Task: estimate the r²SCAN result for cubic iridium in Fm-3m (under (110)[1-10] shear, all other stress components relaxed) (remark: not checked against measurements; in r2SCAN an instability sets in before the peak).
Answer: shear strain (engineering) at peak stress 28 %

Task: estimate the r2SCAN-D4//ωB97X-D3(BJ) result for the process GeFI3(g) + e⁻ → GeI3(g) + F⁺(g) + 2e⁻ (remark: not checked against measurements).
Answer: thermochemical threshold Eth(0 K) 22.20 eV

Task: estimate the PBEsol (partly with r2SCAN force constants) + T-matrix and Boltzmann transport result for a Pb_Si center in elemental silicon (with 1 × 10²⁰ cm⁻³ of charge-neutral defects) (remark: the same calculation in r2SCAN missed its lab check).
Answer: average defect scattering rate of 1 THz phonons from the force-constant difference alone 0.016 ns⁻¹, average defect scattering rate of 1.5 THz phonons from the force-constant difference alone 0.087 ns⁻¹, average defect scattering rate of 2 THz phonons from the force-constant difference alone 0.36 ns⁻¹, average defect scattering rate of 3 THz phonons from the force-constant difference alone 27 ns⁻¹, average defect scattering rate of 4 THz phonons from the force-constant difference alone 68 ns⁻¹ and average defect scattering rate of 6 THz phonons from the force-constant difference alone 42 ns⁻¹

Task: estimate the r²SCAN result for wurtzite AlN doped with 8.33% B on the cation sites ((0001) film, biaxial strain ε = +3%, one quasi-random cation arrangement in an Al44B4N48 cell) (remark: not checked against measurements).
Answer: c-axis longitudinal speed of sound under open-circuit conditions 10.62 km s⁻¹